Q: What does r2SCAN+U give for AcMgPuO6 [P312]?
A: The average volume per atom is 15.0 Å³/atom.

Q: What does r²SCAN give for Mg6Pt5Ga [Immm]?
A: The Pt 5d partial density of states at the Fermi level per eV per Pt atom is 0.21, the Ga 4s partial density of states at the Fermi level per eV per Ga atom is 0.063 and the Ga 4p partial density of states at the Fermi level per eV per Ga atom is 0.35.

Task: estimate the r²SCAN result for Y2Pd5Pt5 [Pmmm].
Answer: computed E_gap with SO coupling 0.00 eV

Task: estimate the r2SCAN+rVV10 result for BaH2Cl4 [Fddd].
Answer: Ba 5p orbital occupancy per atom 6.0, normalized first moment of the occupied Ba 5p projected density of states about the VBM -10.33 eV, H 1s orbital occupancy per atom 0.5, normalized first moment of the occupied H 1s projected density of states about the VBM -4.66 eV, Cl 3p orbital occupancy per atom 5.6 and normalized first moment of the occupied Cl 3p projected density of states about the VBM -1.03 eV

Task: estimate the r²SCAN result for AgZn4Ga2 [P1].
Answer: avg. Bader vol. (Ag) 19.4 Å³, avg. Bader vol. (Zn) 15.3 Å³ and avg. Bader vol. (Ga) 18.5 Å³

Task: estimate the r²SCAN result for HfMnRuRh [F-43m].
Answer: DOS(E_F) 0.54 per eV per atom

Task: estimate the r²SCAN result for La3MgCo [C2/m].
Answer: ε″ (interband, 0.5 eV) 94, ε″ (interband, 0.75 eV) 58, ε″ (interband, 1 eV) 43, ε″ (interband, 1.25 eV) 32, ε″ (interband, 1.5 eV) 25 and ε″ (interband, 2 eV) 21

Q: What does r2SCAN shifted to the HSE06 gap give for Ac3TaO7 [Cmcm]?
A: The direct absorption onset at α = 1 μm⁻¹ is 5.31 eV, the computed absorption onset relative to the band gap is 0.27 eV, the direct absorption onset at α = 10 μm⁻¹ is 5.53 eV, the direct absorption coefficient at 589 nm is 0.00 per μm and the ideal solar conversion efficiency of a 0.5 micron thick PV cell without phonon-assisted absorption is 0.0 %.

Task: estimate the r²SCAN result for Ti4Mo5 [C2/m].
Answer: avg. Bader vol. (Ti) 10.8 Å³ and avg. Bader vol. (Mo) 19.9 Å³

Q: What does r²SCAN give for Ba2Pt7Al12 [P-6]?
A: The CIELAB lightness L* is 77, the CIE a* is 2, the CIELAB b* is 6 and the CIELAB chroma is 7.

Q: What does r²SCAN give for PdCu4Zn4 [I4/mmm]?
A: The DOS(E_F) is 0.29 per eV per atom.

Q: What does r2SCAN+U give for AgCrF6 [P-1]?
A: The electron effective mass m* is 5.80 m_0.

Q: What does r2SCAN shifted to the HSE06 gap give for LiTlPbF6 [P312]?
A: The direct absorption onset at α = 1 μm⁻¹ is 4.45 eV, the computed absorption onset relative to the band gap is 0.35 eV, the direct absorption onset at α = 10 μm⁻¹ is 4.58 eV, the direct absorption coefficient at 589 nm is 0.00 per μm and the ideal solar conversion efficiency of a 0.5 micron thick PV cell without phonon-assisted absorption is 0.0 %.

Task: estimate the r²SCAN result for YAu3Al2 [Cmmm] (remark: metallic, and in good metals electrons carry most of the heat).
Answer: bulk/shear modulus ratio 2.32, speed of sound (longitudinal) 4.25 km s⁻¹, shear wave velocity 2.23 km s⁻¹, average sound velocity 2.49 km s⁻¹, Debye temperature θ_D 279 K and minimum lattice thermal conductivity 0.69 W/mK

Task: estimate the r²SCAN result for ScCr2B2 [I4/mmm].
Answer: Sc 3d partial density of states at the Fermi level per eV per Sc atom 0.096, Cr 3d partial density of states at the Fermi level per eV per Cr atom 0.37 and B 2p partial density of states at the Fermi level per eV per B atom 0.092

Q: What does r²SCAN give for Ga2TiO5 [C2/c]?
A: The 44 component of the elastic stiffness tensor in Voigt notation is 89.6 GPa, the 55 component of the elastic stiffness tensor in Voigt notation is 89.7 GPa, the 66 component of the elastic stiffness tensor in Voigt notation is 88.5 GPa, the 15 component of the elastic stiffness tensor in Voigt notation is 17.2 GPa, the 25 component of the elastic stiffness tensor in Voigt notation is 23.1 GPa and the 35 component of the elastic stiffness tensor in Voigt notation is -0.2 GPa.